BaPt3Cu2 [P6/mmm] (+2.4% uniaxial strain along [0001]) was studied in GGA-PBEsol, where its density of states within about 0.2 eV of the Fermi energy equals 0.448 states/eV per atom, its strain energy per atom equals 4.930 meV atom⁻¹ and its uniaxial stress (tension positive) equals 4.514 GPa.

Within v2-sregTM, LiYbAg2Sb2 [P-3m1] is found to have a density of states within about 0.2 eV of the Fermi energy of 0.102 states/eV per atom.

Within r²SCAN, Ag8Cu [C2/m] ((100) biaxial strain, ε = +1.5%) is found to have a density of states within about 0.2 eV of the Fermi energy of 0.246 states/eV per atom, a strain energy per atom of 3.364 meV atom⁻¹ and a mean in-plane stress (negative in compression) of 2.308 GPa.

famatinite Cu3SbS4 [I-42m] (+1.6% uniaxial strain along [110]) was studied in GGA-PBEsol, where its density of states within about 0.2 eV of the Fermi energy equals 0.263 states/eV per atom, its strain energy per atom equals 1.094 meV atom⁻¹ and its uniaxial stress (tension positive) equals 1.179 GPa.